Simulation summary

LaHfCu10 (#47) by r2SCAN meta-GGA => energy of formation -0.1 eV per atom
MgZnAl3 (#11) by r2SCAN meta-GGA => colour CIELAB (L*) 94, colour CIELAB (a*) 0.00, colour CIELAB (b*) -1, colour CIELAB (C*) 1
Na2CeNpCl8 (#2) by r2SCAN+U shifted to the HSE06 gap => onset of direct absorption at 1 per μm 3.49 eV, calculated onset above band gap 0.02 eV, onset of direct absorption at 10 per μm 5.69 eV, direct absorption at 589 nm 0.00 per μm, efficiency of an ideal solar cell 0.5 μm thick by direct absorption 0.8 %
MnO2 (Fd-3m) by r2SCAN+U => field gradient Vzz (Mn) -2.70 ×10²¹ V/m², field gradient's asymmetry (Mn) 0.00, quadrupole coupling size (Mn) 21.5 MHz, highest NQR line (Mn) 6.46 MHz, field gradient Vzz (O) -3.82 ×10²¹ V/m², field gradient's asymmetry (O) 0.00